{"compound": "AlInMgTe4", "space_group": "I-4, tetragonal", "method": "the study of doping limits (r2SCAN+rVV10, against HSE06's band edges)", "n-type doping limit below the conduction band minimum [eV]": 0.48, "VBM-referenced Fermi energy at the hole-doping limit [eV]": 0.80, "larger of the n-type and p-type doping limits [eV]": 0.80}
{"compound": "SrCaTi2O6", "space_group": "Cmcm", "method": "the study of doping limits (r2SCAN, against HSE06's band edges)", "n-type doping limit below the conduction band minimum [eV]": -1.08}
{"compound": "wurtsalt N2ZnZr", "space_group": "P3m1, trigonal", "method": "the study of doping limits (r2SCAN+rVV10, against HSE06's band edges)", "n-type doping limit below the conduction band minimum [eV]": 1.03, "VBM-referenced Fermi energy at the hole-doping limit [eV]": 1.12}
{"compound": "Ga2MgTe4", "space_group": "I-4, tetragonal", "method": "the study of doping limits (r2SCAN, against HSE06's band edges)", "n-type doping limit below the conduction band minimum [eV]": 0.68, "VBM-referenced Fermi energy at the hole-doping limit [eV]": 0.67, "lower of the n-type and p-type doping limits [eV]": 0.67}